Simulation summary

Formula, Symmetry, System, Method, Remark, Result
monoclinic zirconia, -, "complex formed by substitutional gallium on the zirconium site and an oxygen vacancy, charge +2, spin 1/2, on the O site with 3 Zr at a mean 2.09 Å, about C1 symmetry, nucleus: Zr with 6 O at 2.02 to 2.20 Å, 2.18 Å from the atom with the most spin", PBEsol on HSE06 geometries, -, quadrupolar coupling constant of ⁹¹Zr -74.2 MHz; spin density integrated over the atom's Voronoi cell -0.014 electrons
ordered Hf0.5Zr0.5O2, "Pc, no. 7", "complex formed by substitutional nitrogen on the oxygen site and substitutional silicon on the hafnium site, polar orthorhombic phase, Hf and Zr in alternate (001) planes, charge +2, spin 1/2, on the O site with 2 Hf and 2 Zr at a mean 2.19 Å, about C1 symmetry, nucleus: Zr with 6 O at 2.00 to 2.17 Å and 1 N at 2.39 Å, 2.39 Å from the atom with the most spin", PBEsol on HSE06 geometries, -, quadrupolar coupling constant of ⁹¹Zr 34.0 MHz; spin density integrated over the atom's Voronoi cell -0.003 electrons
wurtzite AlN, P63mc, "Mg on Al's site next to Zr on Al's site, charge +1, spin 1/2, about Cs symmetry, nucleus: Zr with 5 N at 2.03 to 2.91 Å, part of the defect, 5.03 Å from the atom with the most spin", DD-PBE0 on HSE06 geometries, -, quadrupolar coupling constant of ⁹¹Zr -15.3 MHz; spin density integrated over the atom's Voronoi cell 0.002 electrons
ferroelectric orthorhombic hafnium oxide, -, "complex formed by substitutional titanium on the hafnium site and substitutional zirconium on the hafnium site, charge -1, spin 1/2, about C1 symmetry, nucleus: Zr with 7 O at 2.04 to 2.30 Å, part of the defect, 3.73 Å from the atom with the most spin", DD-PBE0 on HSE06 geometries, not checked against measurements; the electron may be partly the host's own, quadrupolar coupling constant of ⁹¹Zr -22.3 MHz
ZrSiO4 (zirconium silicate), "I41/amd, no. 141", "substitutional aluminum on the silicon site, charge +1, spin 1, about C2 symmetry, nucleus: Zr with 8 O at 2.06 to 2.30 Å, 2.22 Å from the atom with the most spin, mean of 2 alike", DD-PBE0 on HSE06 geometries, "a lower, rearranged state exists; the sign means little, as η is near 1", quadrupolar coupling constant of ⁹¹Zr -15.3 MHz